When orthorhombic Ta$_3$NbW$_2$Ru$_2$ [Pmm2] is calculated with MACE-MPA-0 (machine-learned potential), the Voigt–Reuss–Hill shear modulus is 111.7 GPa, the modulus of elasticity (Hill average) is 295.9 GPa, the ν$_{VRH}$ is 0.325, the longitudinal wave velocity of the polycrystalline aggregate is 5.342 km s⁻¹, the S-wave velocity of the polycrystalline material is 2.719 km s⁻¹ and the elastic Debye temperature θ$_D$ is 355.8 K.

We ran r²SCAN+rVV10 on monoclinic C$_3$H$_6$CrN$_2$O$_6$ [P2$_1$/m] and found that its mean atomic volume is 9.9 A^3/atom.

When tetragonal Ti$_2$Co$_4$AlIr [P4/mmm] is calculated with r2SCAN meta-GGA, the mean atomic volume is 12.1 A^3/atom.

When NdCo2Cd [Pmma] is calculated with DFT (PBEsol) (remark: 4f moments left out), the total magnetic moment per atom is 0.58 Bohr magnetons per atom.

When an isolated sheet of ordered PbS$_{0.5}$Se$_{0.5}$ (in-plane strain: -0.8%, biaxial) is calculated with DFT (PBEsol), the theoretical energy band gap is 1.19 eV.

We ran HSE06 hybrid DFT on Ba3PbS4 [P4/mmm] and found that its theoretical direct band gap is 2.124 eV.

When tetragonal MoNi$_4$Pd$_2$Zn [P$\bar{4}$m2] is calculated with LAK, the theoretical energy band gap is 0.00 eV.

We ran DFT (PBEsol) on tetragonal ordered Zn$_{0.8}$Hg$_{0.2}$O [I4/m] and found that its DOS near E$_F$ (about ±0.2 eV) is 0.102 states/eV per atom.